orthorhombic Sc6Pt5(112) slab [Immm]
functional: r2SCAN+rVV10
work function: 3.41 eV